Calculated properties

- ordered Zr0.6Ti0.4O2 (I4/mmm), under 1.5 GPa: DFT (PBE) (remark: doubtful) electron effective mass 2.20 m_e
- HfY2GeO7 (Cm), under 10 GPa: r2SCAN+rVV10 electron effective mass 0.60 m_e
- Sc2O2Se (I4/mmm): DFT-LDA electron effective mass 3.06 m_e
- AlIn5P6 (P-4m2): DFT-LDA (remark: doubtful: the result may owe much to the strain of another method's geometry) electron effective mass 0.07 m_e
- BaSrMoWO8 (I-4), on the lattice of BaCaMoWO8: r2SCAN meta-GGA electron effective mass 2.38 m_e
- CuKCl2 (P4/mmm): AM05 electron effective mass 0.32 m_e
- ZrPb2GeO6 (I4mm), Amm2-ordered, unlike-pair fraction 100%: PBE+D3(BJ) electron effective mass 0.29 m_e
- NaNO3 (R3m): DFT (PBE) electron effective mass 1.81 m_e